{"compound": "1T-SnS₂", "system": "pressure: 4.5 GPa", "method": "LDA", "atomic volume [Å3/atom]": 20}
{"compound": "Sn₂Pb₂S₃Se", "space_group": "Cm, #8", "method": "N12", "atomic volume [Å3/atom]": 26}
{"compound": "HgNa₂Cl₂Br₂", "space_group": "C2, #5", "method": "r2SCAN", "atomic volume [Å3/atom]": 29}
{"compound": "Nb₃TaPN₃", "space_group": "Cm, #8", "method": "PET-OMAD-S (machine-learned potential)", "atomic volume [Å3/atom]": 12}